- CoPt2Ni (R-3m), (11-20) surface, 5.3 Å film: r2SCAN surface formation energy 2.1 J/m²
- Cd₆ZnTe₇ (R3m), neutral Oᵢ center, 42-atom cell, from the pure elements: PBEsol formation energy E_f -0.8 eV
- Hf5TiC6 (P-3m1), neutral B interstitial, 36-atom cell, from the pure elements: TM (remark: doubtful: it includes the strain energy of another functional's geometry) formation energy E_f 1.1 eV
- NaInGe (F-43m), Mg substituting for Na, 1 in 8: PBEsol (remark: doubtful) ΔE_sub 0.2 eV
- anorpiment (arsenic trisulfide), Si_As center (site 1 of 4), 1 in 16: r²SCAN+D3(BJ) total spin magnetic moment of the cell 0.998 μ_B, largest local magnetic moment (spin contribution) 0.246 μ_B
- Co₂Si₃, (0001)-oriented slab, about 9 Å thick, with Ge for the outermost Si: r2SCAN calculated E_gap 0.0 eV
- Mo₂STe₃ (C2/m), two-dimensional structure, 1 layer: GW (G0W0@PBEsol) calculated lowest direct band-gap energy E_dir 1.794 eV
- Ni2AuSn4 (R-3m), Cd substituting for Au, 1 in 4: HSE06 ΔE_sub 0.6 eV